Calculated properties

Crystal; Case; Functional; Remark; Adsorption energy, defined as E(adsorbate/surface) − E(surface) − E(free adsorbate) [eV]
ClF₃ on the siloxane-terminated α-quartz SiO₂(0001) surface; coverage 0.70 per nm², intact; RPBE-D3//r2SCAN+rVV10; not checked against measurements; -0.25